DFT results

formula, case, theory, remark, band center of the lowest minority-spin V d-derived CB state above the valence-band maximum [eV], "bottom of the lowest V d level in the minority-spin channel of the conduction band, relative to the valence band maximum [eV]", "upper edge of the lowest minority-spin V d band in the conduction band, above the VBM [eV]", fractional occupation of the lowest minority-spin V d level in the CB [%], PDOS weight on V of the lowest minority-spin V-d conduction-band level [%]
β-phase Ga2O3 (C2/m) doped on Ga sites to V/(V + Ga) = 1.67 at.% (6.3×10²⁰ V atoms/cm³), "r2SCAN cell dimensions of the dopant-free crystal, periodic neutral dopants on 6-coordinate sites with O ligands, spin-orbit effects excluded", LAK on r2SCAN geometries, not checked against measurements, 4.92, 4.82, 5.00, 0.0, 78